First-principles data

tetragonal Rh3Y4Zr in I4/mcm, no. 140 | r2SCAN | 4d-projected local density of states at the Fermi level per eV per yttrium atom: 0.93 | 4d-projected local density of states at the Fermi level per eV per zirconium atom: 1.27 | 4d-projected local density of states at the Fermi level per eV per rhodium atom: 0.33
orthorhombic GaIr2La2 in Immm, no. 71 | r2SCAN | 5d-projected local density of states at the Fermi level per eV per lanthanum atom: 0.56 | 4f-projected local density of states at the Fermi level per eV per lanthanum atom: 0.090 | 5d-projected local density of states at the Fermi level per eV per iridium atom: 0.42 | 4s-projected local density of states at the Fermi level per eV per gallium atom: 0.065 | 4p-projected local density of states at the Fermi level per eV per gallium atom: 0.68
Ca2RhIr3 in R-3m | r2SCAN | 3d-projected local density of states at the Fermi level per eV per calcium atom: 0.079 | 4d-projected local density of states at the Fermi level per eV per rhodium atom: 0.92 | 5d-projected local density of states at the Fermi level per eV per iridium atom: 0.98
orthorhombic Pd5Zr in Cmmm, no. 65 | r2SCAN | 4d-projected local density of states at the Fermi level per eV per zirconium atom: 0.33 | 4d-projected local density of states at the Fermi level per eV per palladium atom: 0.18
orthorhombic Ni5V3 in Cmmm, no. 65 | r2SCAN | 3d-projected local density of states at the Fermi level per eV per vanadium atom: 0.89 | 3d-projected local density of states at the Fermi level per eV per nickel atom: 0.57
CeOs2Si2 in I4/mmm | r2SCAN | 5d-projected local density of states at the Fermi level per eV per cerium atom: 0.52 | 4f-projected local density of states at the Fermi level per eV per cerium atom: 1.67 | 5d-projected local density of states at the Fermi level per eV per osmium atom: 0.57 | 3p-projected local density of states at the Fermi level per eV per silicon atom: 0.19
orthorhombic Ba2In4Mg3 in Cmce, no. 64 | r2SCAN | 5d-projected local density of states at the Fermi level per eV per barium atom: 0.75 | 5s-projected local density of states at the Fermi level per eV per indium atom: 0.072 | 5p-projected local density of states at the Fermi level per eV per indium atom: 0.57
trigonal Ga2Mn2Si in P-3m1, no. 164 | r2SCAN | 3d-projected local density of states at the Fermi level per eV per manganese atom: 0.66 | 4s-projected local density of states at the Fermi level per eV per gallium atom: 0.028 | 4p-projected local density of states at the Fermi level per eV per gallium atom: 0.21 | 3p-projected local density of states at the Fermi level per eV per silicon atom: 0.15
monoclinic Cu2La2Pd in C2/m, no. 12 | r2SCAN | 5d-projected local density of states at the Fermi level per eV per lanthanum atom: 0.91 | 4f-projected local density of states at the Fermi level per eV per lanthanum atom: 0.084 | 4d-projected local density of states at the Fermi level per eV per palladium atom: 0.11 | 3d-projected local density of states at the Fermi level per eV per copper atom: 0.066
Mg8RhIn2 in Immm | r2SCAN | 4d-projected local density of states at the Fermi level per eV per rhodium atom: 0.19 | 5s-projected local density of states at the Fermi level per eV per indium atom: 0.043 | 5p-projected local density of states at the Fermi level per eV per indium atom: 0.63
orthorhombic CuLaPd2 in Pnma, no. 62 | r2SCAN | 5d-projected local density of states at the Fermi level per eV per lanthanum atom: 0.54 | 4f-projected local density of states at the Fermi level per eV per lanthanum atom: 0.046 | 4d-projected local density of states at the Fermi level per eV per palladium atom: 0.11 | 3d-projected local density of states at the Fermi level per eV per copper atom: 0.088
Ti5C4N in R-3m | r2SCAN | 3d-projected local density of states at the Fermi level per eV per titanium atom: 0.27 | 2p-projected local density of states at the Fermi level per eV per carbon atom: 0.13 | 2p-projected local density of states at the Fermi level per eV per nitrogen atom: 0.077
tetragonal LaMg2Pd9 in P4/mmm, no. 123 | r2SCAN | 5d-projected local density of states at the Fermi level per eV per lanthanum atom: 0.52 | 4f-projected local density of states at the Fermi level per eV per lanthanum atom: 0.031 | 4d-projected local density of states at the Fermi level per eV per palladium atom: 0.77
tetragonal CaIn5Mg2 in I4/mmm, no. 139 | r2SCAN | 3d-projected local density of states at the Fermi level per eV per calcium atom: 0.35 | 5s-projected local density of states at the Fermi level per eV per indium atom: 0.10 | 5p-projected local density of states at the Fermi level per eV per indium atom: 0.36
Pd6Sb2Se in P-62m | r2SCAN | 4d-projected local density of states at the Fermi level per eV per palladium atom: 0.48 | 5s-projected local density of states at the Fermi level per eV per antimony atom: 0.15 | 5p-projected local density of states at the Fermi level per eV per antimony atom: 0.64 | 4p-projected local density of states at the Fermi level per eV per selenium atom: 0.80
orthorhombic LaMg5Pd2 in Immm, no. 71 | r2SCAN | 5d-projected local density of states at the Fermi level per eV per lanthanum atom: 1.30 | 4f-projected local density of states at the Fermi level per eV per lanthanum atom: 0.12 | 4d-projected local density of states at the Fermi level per eV per palladium atom: 0.13
orthorhombic Co3Hf2Ni4 in Fmmm, no. 69 | r2SCAN | 5d-projected local density of states at the Fermi level per eV per hafnium atom: 0.57 | 3d-projected local density of states at the Fermi level per eV per cobalt atom: 0.71 | 3d-projected local density of states at the Fermi level per eV per nickel atom: 0.54
C15 Cr2Nb | r2SCAN | 4d-projected local density of states at the Fermi level per eV per niobium atom: 0.76 | 3d-projected local density of states at the Fermi level per eV per chromium atom: 1.01
monoclinic Ca3Fe5O16Sn3 in Pm, no. 6 | r2SCAN+U | 3d-projected local density of states at the Fermi level per eV per calcium atom: 0.003 | 3d-projected local density of states at the Fermi level per eV per iron atom: 0.27 | 5s-projected local density of states at the Fermi level per eV per tin atom: 0.001 | 5p-projected local density of states at the Fermi level per eV per tin atom: 0.001 | 2p-projected local density of states at the Fermi level per eV per oxygen atom: 0.011
monoclinic Ba6GaI5 in C2/m, no. 12 | r2SCAN+rVV10 | 5d-projected local density of states at the Fermi level per eV per barium atom: 0.68 | 4s-projected local density of states at the Fermi level per eV per gallium atom: 0.001 | 4p-projected local density of states at the Fermi level per eV per gallium atom: 0.32 | 5p-projected local density of states at the Fermi level per eV per iodine atom: 0.035
RbAg7Br12 in Im-3 | r2SCAN+rVV10 | 4d-projected local density of states at the Fermi level per eV per silver atom: 0.74 | 4p-projected local density of states at the Fermi level per eV per bromine atom: 0.91
monoclinic AuGaNb in P21/m, no. 11 | r2SCAN | 4d-projected local density of states at the Fermi level per eV per niobium atom: 0.55 | 5d-projected local density of states at the Fermi level per eV per gold atom: 0.096 | 4s-projected local density of states at the Fermi level per eV per gallium atom: 0.037 | 4p-projected local density of states at the Fermi level per eV per gallium atom: 0.25
orthorhombic GaMgSc3 in Cmcm, no. 63 | r2SCAN | 3d-projected local density of states at the Fermi level per eV per scandium atom: 0.91 | 4s-projected local density of states at the Fermi level per eV per gallium atom: 0.006 | 4p-projected local density of states at the Fermi level per eV per gallium atom: 0.16
orthorhombic Ag2Ga3Mg in Pmc21, no. 26 | r2SCAN | 4d-projected local density of states at the Fermi level per eV per silver atom: 0.058 | 4s-projected local density of states at the Fermi level per eV per gallium atom: 0.14 | 4p-projected local density of states at the Fermi level per eV per gallium atom: 0.32